Task: estimate the GGA-PBE result for Cs3ScCl6 (Fm-3m).
Answer: energy of formation -2.12 eV per atom